## ZrSi2 in Cmcm, orthorhombic, yttrium-for-silicon substitution, most favorable crystallographically distinct site, rich conditions limited only by the pure elements or spontaneous vacancies, no other intermetallics or compounds included
optB86b-vdW on r2SCAN geometries results
remark: not checked against measurements
solution energy (Zr-rich, Y from bulk Y): 0.84 eV
solution energy (Si-rich, Y from bulk Y): 1.85 eV

## normal-density amorphous SiO2 prepared by bond switching with a single Ag interstitial, net charge +2, Fermi energy at midgap, cell average over ground-state sites
DD-PBE0 on r2SCAN geometries results
remark: not checked against measurements; the glass is a bond-switching model
solution energy (against a free Ag atom): 3.37 eV

## HfB2 in P6/mmm, hexagonal, rhenium-for-hafnium substitution
PBEsol on r2SCAN geometries results
remark: not checked against measurements; may not be converged with the cell's size
solution energy (against bulk Re and bulk Hf): 4.02 eV

## an extra Ga atom in amorphous Ga2O3, charge +1, Fermi level at mid-gap, mean over cells' lowest sites
PBEsol on r2SCAN geometries results
remark: not checked against measurements; a learned potential made the glass; charge or spin leaves the guest in some cells
solution energy (against bulk Ga): -1.83 eV
solution energy (against a free Ga atom): -4.89 eV